DFT results

Hf2Zr2VMoNi2 (I4mm) by PBEsol => D(E) averaged from about 0.4 eV below to about 0.4 eV above EF 1.055 states/eV per atom, near-EF spin polarization -3.97 %, isotropic shear modulus μ (Hill approximation) 49.66 GPa, polycrystalline Young's modulus (Hill) 133.8 GPa, frequency of the highest optical mode at Γ in the computed cell 218.1 cm⁻¹, maximum site-projected spin moment 0.477 μB
HgP2 (No. 98) by PBEsol => lowest ω_opt(Γ) (< 0 if imaginary) 21.02 cm⁻¹
CsRbHfCl4Br2 (No. 119) by r²SCAN+rVV10 (remark: doubtful) => electron band mass 1.48 mₑ
K3RbI4 (No. 65) by r²SCAN+D4 (remark: without LO-TO splitting) => highest phonon wavenumber at q = 0 (without LO–TO splitting) 125 cm⁻¹
ZnCdGa4O8 (No. 12) by r²SCAN+D3(BJ) => ΔEf -1.87 eV atom⁻¹
ScHfZr2 (No. 123) by PET-OMat-S (machine-learned potential) => stiffness matrix element C44 42.83 GPa, Voigt-Reuss-Hill Poisson ratio ν_VRH 0.311, longitudinal wave velocity of the polycrystalline aggregate 4.080 km s⁻¹, transverse sound velocity vt of the polycrystalline aggregate 2.137 km s⁻¹, elastic-constant Debye temperature TD 250.0 K
Zn2C (P63/mmc) by HSE06 (remark: without LO-TO splitting) => highest phonon wavenumber at q = 0 (without LO–TO splitting) 456 cm⁻¹
Ba2HfZrSi2O10 (No. 2) by r2SCAN (remark: doubtful: the cell is unstable against strain in DFT) => bulk modulus B0 82 GPa